First-principles data

GaAs (gallium(III) arsenide), Ca substitutional on Ga, charge -1 | HSE06 (remark: from a small supercell, whose images affect the defect strongly) | separation between the calcium atom and each of its 4 nearest arsenic atoms 2.72 Å | Ca–As bond-stretching force constant (4 nearest As neighbours) 6.2 eV/Å²